Ag1 Ir1 O6 Pd2 (R3) (in the IrNi$_{2}$AgO$_{6}$ lattice) was studied in r2SCAN+rVV10, where its density of states within about 0.2 eV of the Fermi level equals 0.488 states/eV per atom.
Bi4 S2 Se1 (R$\bar{3}$m) was studied in HSE06, where its density of states within about 0.2 eV of the Fermi level equals 0.109 states/eV per atom.